WO3 (space group #221), biaxial ε_∥ = +0.75%, (110) plane | PBEsol (remark: doubtful) | electron effective mass 0.23 m0 [expt.: unstrained WO3 (P21/c): electron mass = 0.9 m_e (298 K, approximate value)]